Simulation summary

Q: What does r2SCAN meta-GGA give for Ti₅HfMg₃O₃N₆ (I4mm)?
A: The bulk modulus is 236 GPa.

Q: What does r2SCAN+U give for NaLiCu2Si4O12 (C2/m)?
A: The calculated least direct gap is 1.37 eV.

Q: What does r2SCAN meta-GGA give for beta-B₆O?
A: The net moment is 0.00 μB/atom.

Task: estimate the r2SCAN+rVV10 result for the (0001) surface of BeIr₂ (P3̄m1).
Answer: surface energy 1.76 J/m2

Task: estimate the HSE06 hybrid DFT result for ZnHfAs₂ (I4̄2d).
Answer: calculated band gap 1.46 eV

Q: What does r2SCAN meta-GGA give for SrLaPt6P2 (P2/m)?
A: The volume is 18.4 Å³/atom.

Q: What does r2SCAN meta-GGA give for BaSr₂Mn₂O₉Se (P2₁)?
A: The largest atomic moment is 2.40 μB, the magnetisation is 0.00 T and the lead of parallel spins over the best other order is -149 meV per magnetic atom.

Task: estimate the HSE06 hybrid DFT result for SrCaCdF6 (P-6).
Answer: calculated band gap 7.34 eV

Q: What does r2SCAN meta-GGA give for Ti₂Sc₃Si₃ (P6₃/mcm) (remark: the magnetic order is undecided)?
A: The largest atomic moment is 0.67 μB, the magnetisation is 0.17 T, the size of the spin polarisation at Fermi level is 14 % and the lead of parallel spins over the best other order is 0.0 meV per magnetic atom.

Task: estimate the r2SCAN meta-GGA result for BeBCN₃ (C222₁).
Answer: energy of formation -0.72 eV/atom

Q: What does r2SCAN+rVV10 give for Zn₃HgS₄ (P6₃mc)?
A: The energy of formation is -0.77 eV/atom.

Q: What does the study of a defect in HSE06 (with r2SCAN's lattice and size correction) give for Zr on La's site in pyrochlore La2Hf2O7 (Fd-3m)?
A: The Zr's donor level below the conduction-band bottom, by HSE06 is 0.96 eV, the defect's acceptor level by HSE06, above the valence-band top is 5.10 eV and the defect's deepest level by HSE06, from the nearer band edge is 0.96 eV.

Q: What does HSEsol give for Mg4Be7SiTe12 (P1)?
A: The energy of formation is -0.53 eV/atom.

Task: estimate the r2SCAN meta-GGA result for the (110) surface of In₄K (I4/mmm).
Answer: surface energy 0.53 J/m2

Task: estimate the r2SCAN+rVV10 result for Hg₂₂Mg₈AgGdTe₃₂ (Cm).
Answer: density 6.82 g/cm³, energy above competing phases 26 meV/atom and cohesive energy 2.26 eV/atom

Q: What does r2SCAN+rVV10 give for Li2CaB4C4 (P2/c)?
A: The net moment is 0.00 μB/atom.

Q: What does r2SCAN meta-GGA give for the (102) surface of Ru₃Zr₂Tb (P4/mmm)?
A: The work function is 3.68 eV.

Q: What does r2SCAN meta-GGA give for Co₂Fe₂BAs₂ (I4/m)?
A: The calculated band gap is 0.00 eV.

Q: What does r2SCAN+rVV10 give for Ac₉BaON₈H (P4/mmm)?
A: The energy of formation is -1.41 eV/atom.

Q: What does r2SCAN meta-GGA give for Zr₃Hf₂N₄ (P3̄m1)?
A: The density is 9.57 g/cm³, the energy above competing phases is 39 meV/atom, the cohesive energy is 7.17 eV/atom and the states at Fermi level is 0.45 per eV per atom.

Task: estimate the r2SCAN+rVV10 result for PbZnH6F12 (R-3).
Answer: energy of formation -1.90 eV/atom

Task: estimate the r2SCAN meta-GGA result for the (110) surface of Ga₂SiO₅ (Pnnm).
Answer: ionization energy 7.70 eV

Task: estimate the r2SCAN+U+rVV10 result for Fe₂Li₂O₃ (C2).
Answer: bulk modulus 130 GPa

Task: estimate the r2SCAN meta-GGA result for the (011̄5) surface of NiFe₃Zr₂ (R3̄m).
Answer: work function 3.82 eV